DFT results

| compound | case | method | remark | result |
|---|---|---|---|---|
| gaseous Ru(acac)2(CO)2⁻ | doublet, anion of: bis(acetylacetonato)dicarbonylruthenium | ωB97X-D3(BJ) | - | smallest O-Ru-O angle 78 degrees; largest O-Ru-O angle 150 degrees |
| amorphous In2O3 | O atom (neighbours In at 2.09 Å (which has 5 O), In at 2.18 Å (5 O), In at 2.29 Å (5 O), In at 2.45 Å (7 O); 2.47 Å from the defect) at an O vacancy holding one H (charge +1; as H on metal; the missing O was bonded to 3 In; nearest metals In at 1.6 Å, In at 2.2 Å, In at 2.4 Å, In at 3.1 Å and In at 3.8 Å) | HSE06 on r2SCAN geometries | such values missed their lab check; a learned potential made the glass; includes a lasting rearrangement of the glass | quadrupole coupling C_Q of ¹⁷O 3.17 MHz; field-gradient asymmetry η 0.32 |
| a-Al2O3 with a surface OH coverage of 7.2 per nm² | reaction C3H7Cl2OSi* + H2 → C3H8Cl2OSi + H* at a full inhibitor layer of trichloro(propyl)silane (bound by Si(nPr)Cl3 + H* → SiC3H7Cl2* + HCl; 2.7 per nm²), 1.11 nm² supercell, gas pressure 10 Pa | transition-state theory on r2SCAN+rVV10 | this method missed its lab check on layers' densities and losses; one patch of a glass that a learned potential made; the loss may only thin the layer; the slab has a lower form; with estimated vibrations | log10 of the net rate per site in s⁻¹, ignoring competing reactions (150 °C) -24.3; log10 of the net rate per site in s⁻¹, ignoring competing reactions (250 °C) -19.3; log10 of the net rate per site in s⁻¹, ignoring competing reactions (350 °C) -15.9; log10 of the net rate per site in s⁻¹, ignoring competing reactions (450 °C) -13.5 |
| amorphous SiO2 surface with 4.1 OH nm⁻² | etch step (*O)3Si(OH) + HF(g) → (*O)3SiF + H2O(g) (HF replacing OH), Si site with initial Si–O bond lengths of 1.60, 1.63, 1.64 and 1.64 Å, cell area 1.45 nm² | transition-state theory on ωB97M-V//r2SCAN+rVV10 | r2SCAN+rVV10 missed its lab check on barriers; one patch of a glass that a learned potential made; one site of one small amorphous model; the surface is metastable, as it has a lower form | log10 of the rate of crossing the barrier in s⁻¹ (from the gas at 1 Torr, per free site, 25 °C) -10.9; log10 of the rate of crossing the barrier in s⁻¹ (from the gas at 1 Torr, per free site, 250 °C) -5.2; log10 of the rate of crossing the barrier in s⁻¹ (from the gas at 1 Torr, per free site, 600 °C) -2.1; log10 of the rate constant of crossing the barrier in s⁻¹ (from the adsorbed state, 25 °C) -8.2; log10 of the rate constant of crossing the barrier in s⁻¹ (from the adsorbed state, 250 °C) 0.6; log10 of the rate constant of crossing the barrier in s⁻¹ (from the adsorbed state, 600 °C) 5.3 |
| gallium zinc oxide (amorphous, 1 Ga per 2 Zn) | Ga atom (with a share of the trapped electrons; neighbours O at 1.83, 1.90 and 1.91 Å; nearest metal Ga at 2.46 Å; 1.74 Å from the defect) at an O vacancy holding one H (charge -1; as H on metal; the missing O was bonded to 2 Ga and 1 Zn; nearest metals Ga at 1.6 Å, Ga at 1.7 Å, Zn at 2.1 Å, Zn at 2.6 Å and Zn at 3.5 Å) | DFT (r2SCAN) | a learned potential made the glass; metals trap two of the electrons, and in HSE06 such forms are almost never as stable as charge +1 | gain of s electrons in the atom's sphere (relative to the same atom without the defect) 0.07 |
| O vacancy with 2 N replacing 2 neighboring O near the a-SiO2/a-InGaZnO4 interface (model 2) | 0.5 Å into the a-InGaZnO4 from interface 2 | hybrid DFT (HSE06) | one site in one model; the defect moves or rebonds away from this site | net spin moment (charge state +4) 0.00 μB |
| gas-phase dissociative ionization e⁻ + ZrCl2(OiPr) → ZrCl2⁺ + OiPr + 2 e⁻ | - | ωB97M-V//ωB97X-D3(BJ) | not checked against measurements | thermochemical threshold energy at 0 K 12.54 eV |
| second intermediate in the aqueous cleavage of the Sn-O bond of Sn(OH)3-OIn(OH)2(H2O) (a cluster model of an oxide of In, Ga, Zn or Sn, such as IGZO or ITO) by HF2⁻ | 3 further explicit waters, etchant at 1 mol/L, a path on which the metal first binds the new group; at this point: with the bond whole and a new group other than water on the metal | ωB97M-V/SMD//B3LYP-D4 | - | Sn-O Wiberg bond order (bond to the leaving group) 0.41; intrinsic atomic orbital charge on the central Sn 2.01 e; intrinsic atomic orbital charge on the leaving O -0.87 e |